| crystal | symmetry | system | method | remark | result |
|---|---|---|---|---|---|
| single Nb atom adsorbed at the B step edge (triangular microfacet) of Al(111) | - | - | PBEsol | the same calculation in r2SCAN+rVV10 missed its lab check on barriers; the adatom is metastable, as it's lower once it enters or rearranges the surface; it may sink or react before it hops; the adatom is partly embedded, or the surface buckles under it | hopping barrier along the step's foot 0.246 eV |
| 2×1 Si(001) surface (clean except at the reaction site) | - | band of the bend of SiH bonded to three Si (2 modes per cell) at the reacting site before the step Br* + H* → HBr(g) (at the two atoms of one dimer (Si-Br and Si-H)), 2.4 nm² cell | rev-vdW-DF2 | - | harmonic wavenumber (intensity-weighted mean) 593 cm-1 |
| In-Ga-Zn oxide (amorphous, 2:3:1 metal atomic ratio) | - | O atom (bonded to 2 In and 1 Ga; 3.25 Å from the defect) at an O vacancy holding one H (charge +1; as H on metal; the missing O was bonded to 1 In, 1 Ga and 1 Zn; nearest metals In at 1.7 Å, Zn at 2.1 Å, Ga at 2.4 Å, In at 3.2 Å and In at 3.4 Å) | HSE06 on r2SCAN geometries | such values missed their lab check; a learned potential made the glass; includes a lasting rearrangement of the glass | quadrupole coupling C_Q of ¹⁷O 3.73 MHz |
| interstitial H near Si₃N₄ on polar Al₀.₂₅Ga₀.₇₅N faces | - | 2.0 Å into the amorphous Si3N4 from interface 2, the N face, (000-1), of Al0.25Ga0.75N against Si3N4, bonded to 1 N at charge +1, bonded to 1 N at charge -1 | HSE06 | one site in one model; a metastable level; includes a wider rearrangement of the stack; the defect moves or rebonds away from this site; the H stays a proton, with its electrons on the stack's own atoms; not converged with the cell's size; this method missed its lab check | transition level above valence band of Al0.25Ga0.75N (0/-1) 1.34 eV; transition level below conduction band of Al0.25Ga0.75N (0/-1) 2.38 eV; transition level above valence band of amorphous Si3N4 (0/-1) 0.77 eV; transition level below conduction band of amorphous Si3N4 (0/-1) 3.68 eV |
| bare AlN(10-10) | - | band of the torsion of CH3 bonded to N (mixed with the motion of the slab's own bonds; 5 modes per cell) at the reacting site after the step Hf(NMe2)4 → Hf(NMe2)3* + NMe2*, 0.9 nm² cell | r2SCAN+rVV10 | the product may have lower forms; less sure, as it couples to atoms that were held | harmonic wavenumber (intensity-weighted mean) 332 cm-1; harmonic wavenumber with D in place of H 279 cm-1 |
| free-standing GeO₂(001) (α-PbO₂-type parent phase, Pbcn, No. 60, thickness of 6 cation layers) | - | indexed on a 4.3 × 5.3 × 4.8 Å cell, 2×1 cell, with 5 H2O taken up on each face per 46 Å² cell | r2SCAN+rVV10 | not checked against measurements; some molecules are loosely bound and turn easily; sensitive to the arrangement of H; the k-mesh can miss a band edge | ionisation energy (mean of both faces) 7.34 eV; electron affinity (mean of both faces) 4.15 eV; computed band gap (counting any surface states) 3.2 eV |
| bilayer of MoSiGeN4 (N-Si-N-Mo-N-Ge-N from the bottom) on MoSiGeN4 (N-Ge-N-Mo-N-Si-N from the bottom) in AbBcBbA BaAcAaB stacking | - | sites lettered from the bottom, anions in capitals | HSE06 on r2SCAN+rVV10 geometries | not checked against measurements | valence band maximum relative to the vacuum above (at Γ) -6.143 eV; share of the valence band maximum on layer 1 from the bottom 50 %; share of the valence band maximum on layer 2 from the bottom 50 %; conduction band minimum relative to the vacuum above (at K) -4.295 eV; share of the conduction band minimum on layer 1 from the bottom 50 %; share of the conduction band minimum on layer 2 from the bottom 50 % |
| hydroxylated wurtzite ZnO(0001), with 5.6 bridging OH per nm² | - | O atom (in C4H13N2OSn; bonded to H and Sn, and to Zn of the surface; donating an H bond to O) of the adsorbed product of the step O-Sn(NMe2)3* + H2O → O-Sn(NMe2)2(OH)* + HNMe2 (earlier: Sn(NMe2)4 binds at O-H and loses NMe2 as HNMe2), coverage 0.92 per nm² | HSE06 ΔSCF on r2SCAN+rVV10 geometries | its lab check passed, but had no case like this; the slab has an unscreened polarization field; the slab's own field lowers the top's lines by roughly 0.2 eV against the substrate's; the product may have lower forms | core-level O 1s binding energy (from the vacuum level of the adsorbate-free surface, calibrated to one measured line) 534.12 eV; core-level O 1s binding-energy shift (relative to the substrate's own line) 1.01 eV |
| otherwise clean AlAs(110) | - | reaction Cl* + H* → HCl(g) (recombinative desorption) at two bonded surface atoms (Al-Cl and As-H), 1.36 nm² cell | r2SCAN+rVV10 | charges from the smooth valence density | Bader charge of the reacting As atom at the transition state -1.71 e; Bader charge of the reacting Al atom at the transition state 2.02 e; Bader charge of the reacting H atom at the transition state 0.25 e; Bader charge of the reacting Cl atom at the transition state -0.57 e |
| reaction Al(CH₃)₂Cl* → Al(CH₃)₂* + Cl* on Al-terminated Al₃Ta(110) precovered with 3.6 N(CH₃)₂ per nm² | - | 1.4 nm² cell | RPBE//rev-vdW-DF2 | the layer rearranges into a higher form than its reference, and a lower one may exist; the reactant is unbound in this method, so this means little | activation barrier from the adsorbed reactant 0.46 eV |
| ZnF₂(110) | - | ligand transfer F* + Zn(CH3)2 → CH3* + ZnF(CH3), which hands CH3 to a top Zn atom (originally bonded to 5 F), 1.65 nm² cell | transition-state theory on HSE06-D3(BJ)//r2SCAN+rVV10 | r2SCAN+rVV10 missed its lab check on barriers; the products lie above the transition state | log10 of the rate constant of crossing the barrier in s⁻¹ (from the adsorbed state, 150 °C) 9.9; log10 of the rate constant of crossing the barrier in s⁻¹ (from the adsorbed state, 250 °C) 10.3; log10 of the rate constant of crossing the barrier in s⁻¹ (from the adsorbed state, 350 °C) 10.6 |
| monoclinic HfO2 | P21/c | In on Hf's site next to Zr on Hf's site, charge -1, atom: Zr with 7 O at 2.01 to 2.28 Å, part of the defect | PBEsol ΔSCF on r2SCAN geometries | such values missed their lab check, which had only other elements | core-level Zr 3d binding-energy shift (relative to Zr on Hf's site at charge 0) -0.28 eV |
| NiSi | Pnma | Nb randomly substituted for Ni, 3.1 per 100 lattice sites, or 6% of the Ni sites | PBEsol | - | root-mean-square displacement of the atoms from their lattice sites 0.14 Å; largest principal strain against the perfect crystal at equal volume (in any cell, uncertain by up to 2 points) 2.0 % |
| a regular Sn-Al bond with added 2 H near the interface of amorphous Al2O3 on SnO(001) | - | 0.7 Å into the SnO from interface 1 | r2SCAN+rVV10 | one site in one model; the passivant doesn't stay bonded at the defect; the defect moves or rebonds away from this site; not checked against measurements | passivation reaction energy (negative if exothermic) exchanging atoms with H2 molecules (Fermi level at mid-gap of SnO) -0.32 eV |
| a-Nb₂O₅ | - | reaction Nb-O + H2S → Nb-SH + H-O of one molecule with one Nb-O bond, at one 1.83 Å bond picked for a low product, with the attacked Nb bonded to 5 O, and the leaving O to 2 Nb at an angle of 109° to the bond | r2SCAN on r2SCAN+rVV10 geometries | the same calculation in r2SCAN+rVV10 missed its lab check on reaction energies; a learned potential made the glass; other bonds change too; the search is unsure in glasses with a metal; the attacked bond doesn't fully break | reaction energy (from the free gas and the empty glass, negative if favourable) -0.26 eV |
| CH₃OH* → CH₂OH* + H* on Rh(100) | - | - | harmonic transition-state theory on optB88-vdW//rev-vdW-DF2 | the same calculation in rev-vdW-DF2 missed its lab check on barriers | log10 of the forward rate constant in s⁻¹ (200 °C) 7.0; log10 of the forward rate constant in s⁻¹ (300 °C) 7.8; log10 of the forward rate constant in s⁻¹ (400 °C) 8.4; log10 of the backward rate constant in s⁻¹ (300 °C, per site at unit coverages) 6.2; log10 of the reaction probability per collision from the gas (300 °C) -2.2 |